Computed values

We ran r2SCAN+SOC on neutral N<sub>i</sub> in tetragonal AlPt<sub>3</sub>Y<sub>2</sub>Si<sub>4</sub> (space group P-4m2, No. 115) (supercell of 30 atoms) and found that its density of states within about 0.4 eV of the Fermi level is 0.292 states/eV per atom.